First-principles data

crystal, space group, system, method, remark, maximum zone-center phonon frequency (no LO-TO splitting) [cm-1]
LiSbS2, "Pnma, orthorhombic", -, r²SCAN+D3(BJ), without LO-TO splitting, 451
ZrNbSb, "I4/mmm, tetragonal", under biaxial strain of +2% in the (100) plane, PBEsol, without LO-TO splitting, 241
GaBrI2, "C2/m, monoclinic", at 3 GPa, PET-OMAD-S+D3(BJ) (machine-learned potential), without LO-TO splitting, 291
Cs2SrCdCl6, "Fm-3m, cubic", under biaxial strain of +0.8% in the (110) plane, r²SCAN+D4, without LO-TO splitting, 284